Computed values

an O vacancy with added Cl near the interface of amorphous SiO2 on amorphous InGaZnO4 (model 2), 1.7 Å into the amorphous SiO2 from interface 1 / HISS (remark: one site in one model; one charge is only metastable; a nearby site is lower; a lower state of another sort isn't counted; the same calculation in HSE06 missed its lab check) / transition level above valence band of amorphous InGaZnO4 (+1/0): 4.35 eV